{"compound": "bare Si(100), with buckled dimers (p(2×2))", "system": "band of the skeletal bend at N bonded to two C and Si (mixed with the motion of the slab's own bonds; skeletal bend at Si bonded to N and three Si; the lower in wavenumber of 2 such; one mode per cell) at the reacting site after the step Hf(NEtMe)4 → Hf(NEtMe)3* + NEtMe*, 1.2 nm² cell", "method": "r2SCAN+rVV10", "remark": "not checked against measurements; this method's intensities are noisy on Si and Ge, and weak ones by twofold or more; the product may have lower forms; less sure, as it couples to atoms that were held", "infrared intensity I_⊥ (per cell, field perpendicular to the surface plane) [km/mol]": 0.3}
{"compound": "α-cristobalite SiO2(101) surface with 4.9 single silanol groups per nm²", "system": "band of the Si-O stretch of OH bonded to Mo and Si (mixed with the motion of the slab's own bonds; one mode per cell) at the reacting site after the step Mo(CO)6 → Mo(CO)5* + CO, cell covering 1.6 square nanometres", "method": "PBEsol", "remark": "not checked against measurements; the product may have lower forms; rough, from few k-points", "IR band intensity per simulation cell (sum over both field directions parallel to the surface) [km/mol]": 5.3}